Simulation summary

thallium palladium selenide TlPdSe$_{2}$ (Cmcm, No. 63) by r²SCAN => net magnetization 0.00 Bohr magnetons per atom
iron boride FeB$_{3}$ (P$\bar{6}$m2, No. 187) by r²SCAN => elastic shear modulus 192 GPa, modulus of elasticity 452 GPa
potassium copper zirconium sulfide KCuZrS$_{3}$ (Cmcm, No. 63) by HSE06 => E$_{form}$ -1.44 eV/atom
As4S3 (P21/m) by r²SCAN+rVV10 => formation energy with respect to competing phases 22 meV per atom
Na3LiMg2Zn2F12 (I41/acd), (100) surface by r²SCAN => E$_{surf}$ 0.56 J/m2
lutetium bismuth oxide LuBiO$_{4}$ (I4$_{1}$/amd, No. 141) by r²SCAN+rVV10 => density 8.40 g/cm^3, E$_{coh}$ 5.11 eV/atom
Ba2LaO3 (Immm) by r²SCAN+rVV10 => net magnetization 0.00 Bohr magnetons per atom
pyrochlore Y$_{2}$Pt$_{2}$O$_{7}$ by r²SCAN => E$_{form}$ -2.25 eV/atom
rosiaite-type CaSb$_{2}$O$_{6}$ by HSE06 => calculated direct gap E$_{g}$^dir 5.10 eV
Ir$_{3}$OsSb$_{3}$Te$_{2}$S$_{3}$ (R3, No. 146), V$_{Sb}^{×}$ by r²SCAN+rVV10 => change in total supercell magnetisation on introducing a vacancy 1 Bohr magnetons
YZrNi$_{2}$ intermetallic (P2$_{1}$/m, No. 11), (1 1 $\bar{2}$) surface plane, nonmagnetic calculation by r²SCAN => WF 3.62 eV
Mg9W4Mo4(OH)2N16 (P-3m1) by r²SCAN+rVV10 => net magnetization 0.00 Bohr magnetons per atom